compound & symmetry & system & method & remark & result \\
\hline
Ag$_2$SnTe$_4$Zn & #82 & $\mathrm{Sn_{Zn}}$ & r2SCAN+rVV10 with HSE06 band edges & further charges may be stable & no. of unpaired electrons for defect charge +2 0.00; no. of unpaired electrons for defect charge +1 1; no. of unpaired electrons for defect charge 0 0.00 \\
B-tantalum pentoxide & #15 & $\mathrm{V_{Ta}}$ & r2SCAN with HSE06 band edges & - & no. of unpaired electrons for defect charge +1 0.00; no. of unpaired electrons for defect charge 0 1; no. of unpaired electrons for defect charge -1 2; no. of unpaired electrons for defect charge -2 1; no. of unpaired electrons for defect charge -3 0.00; no. of unpaired electrons for defect charge -5 0.00 \\
CdGeO$_5$Pt & #15 & $\mathrm{Cd_{Pt}}$ & r2SCAN with HSE06 band edges & further charges may be stable & no. of unpaired electrons for defect charge -1 1; no. of unpaired electrons for defect charge -2 0.00 \\
rutile tin dioxide & #136 & $\mathrm{Al_{Sn}}$ & r2SCAN with HSE06 band edges & further charges may be stable & no. of unpaired electrons for defect charge 0 1; no. of unpaired electrons for defect charge -1 0.00 \\
BiAsO4 & P21/c & Mo on As's site & r2SCAN with HSE06 band edges & - & no. of unpaired electrons for defect charge +1 0.00; no. of unpaired electrons for defect charge -1 0.00; no. of unpaired electrons for defect charge -2 1; no. of unpaired electrons for defect charge -3 0.00 \\
ordered Ga$_{0.75}$Al$_{0.25}$N & #6 & $\mathrm{V_{N}}$, site 1a at 0.88 0 0.67 & r2SCAN with HSE06 band edges & further charges may be stable & no. of unpaired electrons for defect charge +3 0.00; no. of unpaired electrons for defect charge +1 0.00; no. of unpaired electrons for defect charge 0 1; no. of unpaired electrons for defect charge -1 0.00 \\
Ag$_2$O$_9$Ti$_4$ & #12 & $\mathrm{Ti_{Ag}}$, site 4i at 0.02 0 0.38 & r2SCAN with HSE06 band edges & further charges may be stable & no. of unpaired electrons for defect charge +3 0.00; no. of unpaired electrons for defect charge +2 1; no. of unpaired electrons for defect charge 0 1 \\
BaMg$_3$N$_4$Ti & #8 & $\mathrm{Al_{Ti}}$ & r2SCAN with HSE06 band edges & further charges may be stable & no. of unpaired electrons for defect charge 0 1; no. of unpaired electrons for defect charge -1 0.00 \\
monoclinic wolframite scandium niobate & - & $\mathrm{Cr_{Sc}}$ & r2SCAN with HSE06 band edges & - & no. of unpaired electrons for defect charge +3 0.00; no. of unpaired electrons for defect charge +2 1; no. of unpaired electrons for defect charge +1 2; no. of unpaired electrons for defect charge 0 3; no. of unpaired electrons for defect charge -1 4; no. of unpaired electrons for defect charge -2 5 \\
GeInS$_3$ & #162 & $\mathrm{F_{S}}$ & r2SCAN+rVV10 with HSE06 band edges & - & no. of unpaired electrons for defect charge +1 0.00; no. of unpaired electrons for defect charge 0 1; no. of unpaired electrons for defect charge -1 0.00 \\
MgBe2S3 & Cc & Al on Mg's site & r2SCAN with HSE06 band edges & further charges may be stable & no. of unpaired electrons for defect charge +1 0.00; no. of unpaired electrons for defect charge 0 1 \\
double perovskite CaO$_6$Sr$_2$W & #14 & $\mathrm{Li_{Sr}}$ & r2SCAN with HSE06 band edges & - & no. of unpaired electrons for defect charge +1 0.00; no. of unpaired electrons for defect charge 0 1; no. of unpaired electrons for defect charge -1 0.00 \\